We ran ωB97M-V/C-PCM//B3LYP-D4 on acid hydrolysis of the Si–O bond in the SiO<sub>2</sub> cluster model Si(OSiH<sub>3</sub>)F<sub>2</sub>-OSiH<sub>3</sub> by aqueous H<sub>3</sub>O⁺ (no extra explicit H2O, [etchant] = 1 M, associative mechanism) (remark: this method missed its lab check; with so few waters the barrier may be far off) and found that its ΔG‡ at 25 °C (maximum rise in G from the reactants or any prior minimum) is 86.0 kJ/mol and its log10 of the reaction rate per bond in 1/s from the Eyring equation at 25 °C with 1 M etchant is -2.3.